First-principles data

Cs3GaTe3 in C2/m / r2SCAN+rVV10 / hole eff. mass (3° from [101]) 2.4 mₑ / b-axis hole mass mh,b 2.5 mₑ / hole eff. mass (9° from [10−1]) 4.9 mₑ